isolated Al⁰–Zr⁰ atom pair, lowest-lying state found, central collision (b = 0), energy in the centre-of-mass frame / scalar-relativistic Hartree-Fock (remark: not checked against measurements) / internuclear separation at closest approach for E = 1 eV 2.102 Å / internuclear separation at closest approach for E = 3 eV 1.930 Å / internuclear separation at closest approach for E = 10 eV 1.626 Å / internuclear separation at closest approach for E = 30 eV 1.331 Å / internuclear separation at closest approach for E = 100 eV 1.023 Å / internuclear separation at closest approach for E = 300 eV 0.740 Å
isolated Mg⁰–Tc⁰ atom pair, lowest state found, referenced to the free atoms / scalar-relativistic CCSD(T) (remark: not checked against measurements; less sure, as one determinant describes the pair poorly) / interatomic potential at 0.7 Å 341.0 eV / interatomic potential at 0.9 Å 144.2 eV
silicon, defect pair of an interstitial chromium atom and aluminum at a substitutional site (Cr<sub>i</sub>–Al<sub>Si</sub>), charge state 0, total spin 5/2, approximate point group C3v / r2SCAN on HSE06 geometries / total aluminum spin population 0.09 electrons / total chromium spin population 3.73 electrons / total silicon spin population 1.18 electrons
V_O near the a-Al<sub>2</sub>O<sub>3</sub>/a-InGa<sub>3</sub>Zn<sub>2</sub>O<sub>8</sub> interface, 5.1 Å into the amorphous Al2O3 from interface 2, total charge 0, reaction: the O vacancy + H2 → 2 H on its cations / r2SCAN+rVV10 + transition-state theory with a kT/h prefactor (remark: one path at one site in one model; not checked against measurements) / log10(k<sub>reverse</sub> [s⁻¹]) at 125 °C, incl. ZPE -7.4 / log10(k<sub>reverse</sub> [s⁻¹]) at 400 °C, incl. ZPE 1.1
(0001) face of bare ruthenium, ordered monolayer of the phosphonic acid C4H11O3P (R-PO(OH)2 → RPO3* + H2, R = butyl) / optB88-vdW on rev-vdW-DF2 geometries (remark: not checked against measurements; a small difference, which magnifies errors) / differential reaction energy per molecule from 3.17 to 3.97 molecules/nm² (negative = favorable) -2.6 eV / differential reaction energy per molecule from 3.97 to 4.54 molecules/nm² (negative = favorable) -2.3 eV
the C11b WSi2(110) / about 10 Å of melt-quenched TaN / C11b WSi2(110) junction, the lowest in energy of 3 small samples, listed from the bottom up, close-packed rows parallel / r²SCAN (remark: a learned potential made the glass) / average Bader charge per N atom in the interlayer -1.68 e / average Bader charge per Ta atom in the interlayer 1.77 e
CH<sub>3</sub>N(a) → CH<sub>2</sub>N(a) + H(a) on the Mo(111) facet / rev-vdW-DF2 (remark: not checked against measurements) / surface reaction energy ΔE, each adsorbate in its own cell -0.24 eV
gaseous Hf(NCO)⁺, singlet, cation of: (isocyanato)hafnium / ωB97X-D3(BJ) / hafnium–nitrogen distance 1.894 Å
F<sub>2</sub> on an initially clean (100) surface of Si<sub>0.5</sub>Ge<sub>0.5</sub> with tilted (buckled) dimers in a p(2×2) arrangement, coverage 0.82 per nm², reacted: split into 2 × F (on Si), 1 F-F bond opened / rev-vdW-DF2//r2SCAN+rVV10 (remark: the same calculation in r2SCAN+rVV10 missed its lab check; one random arrangement of the alloy) / energy change on reactive adsorption of the gas-phase molecule (negative if exothermic) -8.65 eV
gaseous ZnMe(OSiMe3), name: methyl(trimethylsiloxo)zinc / binary-encounter-Bethe (BEB) theory on Hartree-Fock orbitals with an ωB97M-V threshold (remark: not checked against measurements) / peak electron-impact TICS 19.1 Å² / electron energy E<sub>max</sub> at peak ionization cross section 76 eV
Si3Ge (P-4m2) with In on 2.08% of the Ge sites (2.5×10²⁰ cm⁻³), ordered alloy, periodic array of neutral dopants, at the undoped r2SCAN lattice, no spin-orbit coupling / r²SCAN (remark: not checked against measurements) / ε<sub>v</sub> − ε<sub>F</sub> 0.171 eV / Fermi level position below the conduction band minimum 0.648 eV
the gas-phase dissociation Si(NMe2)3(OH) → Si(NMe2)2(OH) + NMe2 / r2SCAN-D4//ωB97X-D3(BJ) (remark: not checked against measurements) / ΔE<sub>diss</sub>(0 K) 3.87 eV
corundum (alumina), carbon on the oxygen site (C<sub>O</sub>), C1 geometry, q = +2 / r²SCAN / mean C–O distance (defect C to 2 O neighbours) 1.570 Å / net spin magnetic moment 0 μ_B
clean (111) surface of copper, N atom (in C2H6N; bonded to 2 C, and to 2 Cu of the surface) of the adsorbed product of the step Ti(NMe2)4 → Ti(NMe2)3* + NMe2*, surface concentration Γ = 1.14 nm⁻² / r2SCAN ΔSCF on r2SCAN+rVV10 geometries (remark: its lab check passed, but had no case like this; the product may have lower forms) / E<sub>B</sub>(N 1s) (E<sub>F</sub> = 0, calibrated to one experimental line) 397.73 eV
gas-phase oxidative addition of H<sub>2</sub> to Ir(CH<sub>2</sub>CHCH<sub>2</sub>)(CO)<sub>2</sub> to form IrH<sub>2</sub>(CH<sub>2</sub>CHCH<sub>2</sub>)(CO)<sub>2</sub> / ωB97X-D3(BJ) / Hirshfeld charge of Ir in the first reactant 0.00 e / hydrogen-hydrogen internuclear separation in the reacting bond of the second reactant 0.76 Å / Mayer bond order of the reactive hydrogen–hydrogen bond in reactant 2 1.00
a-InGaZnO<sub>4</sub> (cooling rate 270 K/ps), O atom (neighbours Ga at 1.85 Å (which has 4 O), Ga at 1.85 Å (4 O), In at 2.26 Å (5 O); 2.37 Å from the defect) at an O vacancy (charge +2; the missing O was bonded to 2 Ga and 1 Zn; nearest metals Ga at 2.1 Å, Ga at 2.7 Å, Zn at 2.7 Å, Ga at 3.4 Å and Zn at 3.9 Å) / r2SCAN ΔSCF (remark: not checked against measurements; a learned potential made the glass; without the cell's charged background, about 0.2 eV higher per unit of positive charge) / ΔBE(O 1s) relative to the O mean in the defect-free film 1.00 eV
(0001)-oriented wurtzite Ga<sub>0.67</sub>Sc<sub>0.33</sub>N between short-circuited nitrogen-terminated TiN(111) electrodes, abrupt-interface single-domain slab with 8 cation planes, minority cations forming ordered zigzag chains, film lattice imposed in plane on NaCl-structure TiN, polarization directed toward higher plane numbers / r2SCAN+rVV10 (remark: not checked against measurements) / average cation Bader charge in cation layer 7 1.70 e / average cation Bader charge in cation layer 8 1.73 e
single In impurity atom in fluorosilicate glass (FSG) (SiOF) with 7% F, q = +3, midgap Fermi level, mean over the most stable site in each supercell / r²SCAN (remark: not checked against measurements; the glass is a bond-switching model) / insertion energy relative to bulk In 7.34 eV / solution energy relative to an isolated In atom 4.94 eV
beta-Si3N4 [P63/m], La on Si's site, charge -1, La relaxed off the site, like an interstitial beside a vacancy, no free-carrier scattering, 1e20 defects/cm³, 300 K, relaxation-time approximation / HSE06 (partly with r2SCAN force constants) + T-matrix and Boltzmann transport (remark: the same calculation in r2SCAN missed its lab check on dopants that give free carriers; the defect's scattering is probably a little low; this method makes the pure crystal's conductivity far too high) / 50% accumulation frequency of the lattice thermal conductivity 3.9 THz / phonon MFP at 50% thermal conductivity accumulation 100 nm
amorphous oxide with a metal composition of In:Ga:Zn = 2:1:2, O atom (bonded to 2 In, 1 Ga and 1 Zn at 1.99 to 2.29 Å), non-defective cell, melt-quench realization 1 / HSE06 on r2SCAN geometries (remark: such values missed their lab check; a learned potential made the glass) / electric quadrupole coupling constant C_Q of the O-17 nucleus 1.68 MHz
a bilayer of WSSe (S-W-Se from the bottom) in AbA BcB stacking, sites lettered from the bottom, anions in capitals / rev-vdW-DF2 (remark: not checked against measurements) / valence band edge E<sub>v</sub> relative to the vacuum above the top surface -4.616 eV / conduction band minimum relative to the top vacuum level -3.535 eV
c-C(CHCH<sub>3</sub>)CHCHCHCH on CoAl(110) with mixed Al/Co termination / detailed balance with unit sticking on RPBE//rev-vdW-DF2 (remark: the same calculation in rev-vdW-DF2 missed its lab check on binding energies) / log10 of the desorption rate constant in s⁻¹ at 200 °C 10.6 / log10 of the desorption rate constant in s⁻¹ at 300 °C 11.9 / log10 of the desorption rate constant in s⁻¹ at 400 °C 12.9
O vacancy with 2 added F atoms near the amorphous Al<sub>2</sub>O<sub>3</sub>/bixbyite In<sub>2</sub>O<sub>3</sub>(001) interface, 2.4 Å inside the bixbyite In<sub>2</sub>O<sub>3</sub> layer, measured from interface 1 / r²SCAN (remark: one site in one model; shallow levels aren't counted) / q (stable for all E<sub>F</sub> in the bixbyite In<sub>2</sub>O<sub>3</sub> gap) 0.00 e
3C-silicon carbide, fluorine on the carbon site (F<sub>C</sub>), lowest-energy configuration for each charge state / DD-r2SCAN (remark: not checked against measurements) / relaxation volume (charge state +2, electron reservoir at the VBM) 5.1 Å^3 / relaxation volume ΔV<sub>rel</sub> of the +2 charge state, Fermi energy at the conduction band edge 4.5 Å^3 / dΔE_f/dε for (001) in-plane biaxial strain (positive in tension), q = +2, ε<sub>F</sub> = 0 at the VBM -100 meV/% / dE_f/dε for uniaxial stress ∥ [110] (ε > 0 in tension, q = +2, E<sub>F</sub> = E<sub>VBM</sub>, min. over orientations) -54 meV/% / maximum strain derivative of the defect formation energy over orientations, uniaxial tension along [110], charge state +2, Fermi level at the VBM -52 meV/%